Calculated properties

DFT (r2SCAN) gives the Cs2PbZn2S4 (010) surface (C2/m) (8.1 Å thick layer) a surface formation energy of 0.3 J/m2. SG4 gives the (100) surface of Pd8AuIn2 (C2/m) (13.4 Å film) a work function of 4.3 eV. HISS gives the (010) surface of Ni5Ge (Cmmm) (5.2 Å film) (remark: doubtful: it includes the strain energy of another functional's geometry) a surface formation energy of 1.3 J/m2. hybrid DFT (HSE06) predicts that the (10-10) surface of AlSiO3 (P-31m) (12.3 Å film) has a mean nearest-neighbour (NN) spacing of 1.696 Å, a vertical distance between the film's topmost and bottommost nuclei of 10.90 Å and a minimum distance between any two atoms of 1.643 Å.